DFT results

| Formula | System | Theory | Remark | Result |
|---|---|---|---|---|
| thermal IrSi ALD on IrSi(011) (Si termination, b < a < c) with Ir(acac)3 precursor followed by SiH3CH3 co-reactant | doses: 10 Pa for 2 s then 100 Pa for 10 s, with 5 s purges, acac: acetylacetonate | a mean-field microkinetic model on optB88-vdW//rev-vdW-DF2 (worse than guessing on published processes) | this model missed its lab check; growth from the precursor alone may be false; the model has no sink for the precursor's carbon, so any that stays limits growth; no growth of IrSi, with solid C favoured; that may be false, as this functional puts deposition too far uphill | net Ir growth per cycle (100 °C) 0.00 atoms/nm²; net Si growth per cycle (100 °C) 0.00 atoms/nm² |
| three-step thermal ALD of Ir on Ir(111) ([Ir(cod)(EtCp)] → O2 → NH3) | doses: 10 Pa for 2 s then 100 Pa for 10 s then 100 Pa for 10 s, with 5 s purges, cod: 1,5-cyclooctadiene | a mean-field microkinetic model on rev-vdW-DF2 (worse than guessing on published processes) | this model missed its lab check; the model has no sink for the precursor's carbon, so any that stays limits growth; etching; that may be false, as this functional puts deposition too far uphill; the outcome rests on a by-product's vapour pressure, which is very unsure; etching may be this functional's error | net Ir growth per cycle (400 °C) -5.6 atoms/nm² |